DFT-r2SCAN predicts that LiCuP₂O₆ in No. 15 has a cell volume per atom of 12.0 Å3/atom.
r²SCAN+rVV10 gives C₁₈H₂₀MnN₄O₈ in No. 2 a depth of the other spin channel's band edge below the valence band maximum of 2.23 eV and an opposite-spin conduction band edge above the CBM of 0.01 eV.
DFT-r2SCAN gives Y3Ni5Al19 in Cmcm a Bader volume averaged over Y sites of 15.7 Å3, a Bader volume averaged over Ni sites of 28.4 Å3 and a Bader volume averaged over Al sites of 12.8 Å3.
r²SCAN shifted to the HSE06 gap predicts that Dy₂Ti₂O₅Se₂ in No. 139 has a RI (long-wavelength limit) of 2.52, an ε_inf of 6.35, a RI at 589 nm of 2.81, a long-wavelength birefringence of 0.120, a birefringence (λ = 589 nm) of 0.331 and a photon energy at which the direct absorption coefficient reaches 1 μm⁻¹ of 2.05 eV.
DFT-r2SCAN predicts that CuCrGeS₄ in No. 74 has a bulk modulus divided by modulus of rigidity of 1.86, a longitudinal sound velocity of 6.17 km/s, a sound velocity vT (shear mode) of 3.45 km/s, an average sound speed v_avg of 3.84 km/s, a TD of 441 K and a κ_min of 1.1 W/(m K).
r²SCAN+SOC predicts that TlCaPS₄ in No. 11 has a spin-orbit-induced spin splitting in the valence band of 0.00 meV, a coefficient α of the SOC-induced valence-band spin splitting of 0.00 eV Å, a spin splitting ΔCB of 0.00 meV and a spin-splitting coefficient αCB of 0.00 eV Å.
r²SCAN+rVV10 predicts that CaCdCl₄ in No. 10 has a density of states effective mass of holes of 7.9 m_e, a VB effective density of states at 300 K of 5.6e+20 cm⁻³ and an energy separation ΔE to the next valence band of 0.00 eV.
r²SCAN+U gives CrV₃(PO₄)₆ in No. 146 a per-atom electron population of the occupied Cr(3d) states of 4.0, a normalized first moment of the occupied Cr 3d projected density of states about the VBM of -2.06 eV, a per-atom electron population of the occupied V(3d) states of 2.8, a normalized first moment of the occupied V 3d projected density of states about the VBM of -5.03 eV, a per-atom electron population of the occupied P(3p) states of 1.0 and a normalized first moment of the occupied P 3p projected density of states about the VBM of -5.89 eV.
DFT-r2SCAN gives Hf6GeBi2 in P-62m a DOS at EF of 0.37 per eV per atom.
r²SCAN shifted to the HSE06 gap gives CsRu(PO₄)₂ in No. 148 an ordinary refractive index at 589 nm of 2.52 and a c-axis refractive index at 589 nm of 2.27.
DFT-r2SCAN predicts that Sc₄Ag₂ZnGa in No. 166 has a per-atom electron population of the occupied Sc(3d) states of 1.9, an occupied Sc 3d band centre relative to EF of -1.72 eV, a per-atom electron population of the occupied Ag(4d) states of 9.7, an occupied Ag 4d band centre relative to EF of -5.38 eV, a per-atom electron population of the occupied Zn(3d) states of 9.9 and an occupied Zn 3d band centre relative to EF of -7.14 eV.
r²SCAN+rVV10 predicts that Sr₄BiSbO in No. 63 has a per-atom electron population of the occupied Sb(5p) states of 5.0, a normalized first moment of the occupied Sb 5p projected density of states about the VBM of -1.27 eV, a per-atom electron population of the occupied O(2p) states of 5.4 and a normalized first moment of the occupied O 2p projected density of states about the VBM of -3.20 eV.